TPSS predicts that germanium at the oxygen position (Ge_O) in rutile SnO2 (space group P4_2/mnm) (25% Ge substitution) has an optical reflectivity at a wavelength of 589 nm of 37.90 %, a k at 589 nm of 1.929, a refractive index at 193 nm of 1.697 and a k at 193 nm of 1.173.